the gas-phase reaction HfCl3(NSi2H6) → HfCl3 + NSi2H6, NSi2H6: disilylamido by r2SCAN-D4//PBE0-D3(BJ) (remark: not checked against measurements) -> bond dissociation enthalpy at 298 K 458.2 kJ/mol